Simulation summary

At the DFT-r2SCAN level, Zr5BSb3 (#193) shows a Zr 4d PDOS per atom integrated over occupied states of 3.2, an occupied Zr 4d band center relative to the Fermi level of -2.44 eV, a B 2p PDOS per atom integrated over occupied states of 2.4, an occupied B 2p band center relative to the Fermi level of -2.51 eV, a Sb 5s PDOS per atom integrated over occupied states of 1.5 and an occupied Sb 5s band center relative to the Fermi level of -10.57 eV. According to DFT-r2SCAN, La2CuZn (#123) has a Zn 3d PDOS per atom integrated over occupied states of 9.9 and an occupied Zn 3d band center relative to the Fermi level of -7.28 eV. According to DFT-r2SCAN, Au2SnP2 (Cmcm) has an Au 5d PDOS per atom integrated over occupied states of 9.5, an occupied Au 5d band center relative to the Fermi level of -5.06 eV, a Sn 5s PDOS per atom integrated over occupied states of 1.8, an occupied Sn 5s band center relative to the Fermi level of -6.75 eV, a Sn 5p PDOS per atom integrated over occupied states of 2.5 and an occupied Sn 5p band center relative to the Fermi level of -2.94 eV. According to DFT-r2SCAN, Cs2Sn(PO4)2 (#147) has a Cs 5p PDOS per atom integrated over occupied states of 5.9, a centroid of the occupied Cs 5p PDOS (E_VBM = 0) of -6.18 eV, a Sn 5s PDOS per atom integrated over occupied states of 0.6, a centroid of the occupied Sn 5s PDOS (E_VBM = 0) of -8.19 eV, a Sn 5p PDOS per atom integrated over occupied states of 0.9 and a centroid of the occupied Sn 5p PDOS (E_VBM = 0) of -5.66 eV. According to DFT-r2SCAN, TlPd2S3 (#166) has a Tl 6s PDOS per atom integrated over occupied states of 1.9, a centroid of the occupied Tl 6s PDOS (E_VBM = 0) of -4.57 eV, a Tl 6p PDOS per atom integrated over occupied states of 0.9, a Pd 4d PDOS per atom integrated over occupied states of 8.8, a centroid of the occupied Pd 4d PDOS (E_VBM = 0) of -2.94 eV and a S 3p PDOS per atom integrated over occupied states of 4.5. At the DFT-r2SCAN level, Sm3BeCrS7 (#173) shows a Sm 5d PDOS per atom integrated over occupied states of 1.8, a Cr 3d PDOS per atom integrated over occupied states of 4.7, a centroid of the occupied Cr 3d PDOS (E_VBM = 0) of -2.38 eV, a S 3p PDOS per atom integrated over occupied states of 4.7 and a centroid of the occupied S 3p PDOS (E_VBM = 0) of -2.31 eV. At the r2SCAN+rVV10 level, C11H9CuIN3O (#2) shows a N 2p PDOS per atom integrated over occupied states of 3.2, a centroid of the occupied N 2p PDOS (E_VBM = 0) of -5.66 eV, a H 1s PDOS per atom integrated over occupied states of 0.6, a centroid of the occupied H 1s PDOS (E_VBM = 0) of -7.24 eV, an I 5p PDOS per atom integrated over occupied states of 5.5 and a centroid of the occupied I 5p PDOS (E_VBM = 0) of -2.61 eV. According to DFT-r2SCAN, Au6Zn2In (#12) has an Au 5d PDOS per atom integrated over occupied states of 9.7, an occupied Au 5d band center relative to the Fermi level of -4.71 eV, a Zn 3d PDOS per atom integrated over occupied states of 10, an occupied Zn 3d band center relative to the Fermi level of -7.68 eV, an In 5s PDOS per atom integrated over occupied states of 1.4 and an occupied In 5s band center relative to the Fermi level of -5.97 eV.